First-principles data

| Formula | Space group | Functional | Formation energy [eV per atom] |
|---|---|---|---|
| Ti5Mn4 | I4/mmm | r²SCAN | -0.10 |